cubic rubidium silver indium fluoride (Rb2AgInF6) [Fm-3m] was studied in DFT (LDA), where its lowest q = 0 optical phonon frequency ν_opt (minus sign if imaginary) equals -79.13 cm⁻¹.
Within DFT-PBEsol, orthorhombic intermetallic TaRh2 [Cmmm] is found to have a lowest q = 0 optical phonon frequency ν_opt (minus sign if imaginary) of 91.81 cm⁻¹.
RuRhPtAl3 [Amm2] (-3% biaxial strain in the (001) plane) was studied in DFT-PBEsol, where its lowest q = 0 optical phonon frequency ν_opt (minus sign if imaginary) equals 114.2 cm⁻¹.
orthorhombic radium aluminum indium telluride (RaAlInTe4) [I222] (uniaxial strain ∥ [100]: +2.4%) was studied in DFT-PBEsol, where its lowest q = 0 optical phonon frequency ν_opt (minus sign if imaginary) equals 23.33 cm⁻¹.
rhombohedral lithium cadmium tin bromide (Li2CdSnBr6) [R3] was studied in DFT-PBEsol, where its lowest q = 0 optical phonon frequency ν_opt (minus sign if imaginary) equals 51.57 cm⁻¹.
Within DFT (r2SCAN), rhombohedral PbSnSSe [R3m] (2 GPa) is found to have a lowest q = 0 optical phonon frequency ν_opt (minus sign if imaginary) of 19.82 cm⁻¹.
Au2SnBr6 [R-3] (at 4 GPa) was studied in rVV10, where its lowest q = 0 optical phonon frequency ν_opt (minus sign if imaginary) equals 33.06 cm⁻¹.
tetragonal BaYO2Cl [P4mm] was studied in PET-MAD-S 1.6+D3(BJ) (machine-learned potential), where its lowest q = 0 optical phonon frequency ν_opt (minus sign if imaginary) equals 115.6 cm⁻¹, its orientation-averaged phonon thermal conductivity at 300 K equals 9.073 W m-1 K-1, its basal-plane (⊥ c) lattice thermal conductivity at T = 300 K equals 12.05 W m-1 K-1, its lattice thermal conductivity κL along c at 300 K equals 3.123 W m-1 K-1 and its orientation-averaged phonon thermal conductivity at 300 K for isotopically pure material equals 9.117 W m-1 K-1.